Simulation summary

With PET-OMAD-S (machine-learned potential), we obtain for RuIrMo6Nb8 (Fmmm) an aggregate shear-wave velocity VS of 2.715 km/s and a θD from the mean sound velocity of 359.3 K. Calculations on Al2Co4Si3Ge (Cm) with PET-OMat-S (machine-learned potential) yield an aggregate shear-wave velocity VS of 3.760 km/s and a θD from the mean sound velocity of 534.0 K. Calculations on CoRu3Ni4Si4 (Pm) with r²SCAN yield an aggregate shear-wave velocity VS of 3.344 km/s and a θD from the mean sound velocity of 493.6 K. Calculations on Sn4AuAg3Sb4 (P-43m) with MACE-MPA-0 (machine-learned potential) yield an aggregate shear-wave velocity VS of 0.661 km/s and a θD from the mean sound velocity of 74.71 K. Calculations on Zn11Ba3 (Immm) with GGA-PBEsol yield an aggregate shear-wave velocity VS of 1.667 km/s and a θD from the mean sound velocity of 202.2 K. With PET-OMat-S (machine-learned potential), we obtain for HfZrNi3 (Cmc21) an aggregate shear-wave velocity VS of 2.093 km/s and a θD from the mean sound velocity of 283.7 K. With GGA-PBEsol, we obtain for Fe2RuZr3 (P4/mmm) an aggregate shear-wave velocity VS of 2.816 km/s and a θD from the mean sound velocity of 374.5 K. With GGA-PBEsol, we obtain for RhNbAs (Pnma) an aggregate shear-wave velocity VS of 2.779 km/s and a θD from the mean sound velocity of 376.2 K. With PET-OMAD-S (machine-learned potential), we obtain for InAl5Rh2Y6Ge4 (Amm2) an aggregate shear-wave velocity VS of 3.197 km/s and a θD from the mean sound velocity of 391.1 K. With PET-OMat-S (machine-learned potential), we obtain for Ag2Sb2SeS5 (Cm) an aggregate shear-wave velocity VS of 1.523 km/s and a θD from the mean sound velocity of 172.9 K. Calculations on WMnGa2O8 (Cmmm) with GGA-PBEsol yield an aggregate shear-wave velocity VS of 3.751 km/s and a θD from the mean sound velocity of 574.5 K. Calculations on Ag3MnS4 (I-42m) with GGA-PBEsol yield an aggregate shear-wave velocity VS of 1.458 km/s and a θD from the mean sound velocity of 179.9 K. Calculations on Bi3In2Ba3Sb (Cm) with MACE-MPA-0 (machine-learned potential) yield an aggregate shear-wave velocity VS of 1.273 km/s and a θD from the mean sound velocity of 125.2 K. With PET-OMAD-S (machine-learned potential), we obtain for Hf6HgBiPb (P-6) an aggregate shear-wave velocity VS of 1.604 km/s and a θD from the mean sound velocity of 191.9 K. Calculations on MgSrBaS2I2 (I4mm) with MACE-MPA-0 (machine-learned potential) yield an aggregate shear-wave velocity VS of 1.995 km/s and a θD from the mean sound velocity of 209.9 K. Calculations on AgCu2LiBa4As4 (Cm) with PET-MAD-S 1.6 (machine-learned potential) yield an aggregate shear-wave velocity VS of 1.930 km/s and a θD from the mean sound velocity of 205.2 K. Calculations on Zn2CdMgSi2O8 (Pm) with SevenNet-0+D3(BJ) (machine-learned potential) yield an aggregate shear-wave velocity VS of 3.337 km/s and a θD from the mean sound velocity of 525.6 K. Calculations on Pd3Ni2Ir4 (Immm) with PET-OMat-S (machine-learned potential) yield an aggregate shear-wave velocity VS of 2.495 km/s and a θD from the mean sound velocity of 345.0 K. Calculations on Cd4Pd4SrBa5 (C2/m) with PET-OMat-S (machine-learned potential) yield an aggregate shear-wave velocity VS of 1.445 km/s and a θD from the mean sound velocity of 149.9 K. Calculations on Na6TeSeH2 (Fm-3m) with MACE-MPA-0 (machine-learned potential) yield an aggregate shear-wave velocity VS of 2.588 km/s and a θD from the mean sound velocity of 311.6 K. With r²SCAN, we obtain for CaSrSeS3 (Aem2) an aggregate shear-wave velocity VS of 3.004 km/s and a θD from the mean sound velocity of 347.0 K. With SevenNet-0 (machine-learned potential), we obtain for Gd3Ag3SiGe2 (P-6) an aggregate shear-wave velocity VS of 1.879 km/s and a θD from the mean sound velocity of 226.5 K. Calculations on Sc6GeTe2S3 (C2) with PET-OMat-S (machine-learned potential) yield an aggregate shear-wave velocity VS of 3.032 km/s and a θD from the mean sound velocity of 363.6 K. Calculations on Ba2ZnNAs (P21/m) with GGA-PBEsol yield an aggregate shear-wave velocity VS of 2.070 km/s and a θD from the mean sound velocity of 234.2 K.